Within PBE, fluorite TiO2 (Fm-3m) is found to have a K0 of 247 GPa. In the lab, TiO2 (rutile, P42/mnm) shows a bulk modulus of 216 GPa (298 K).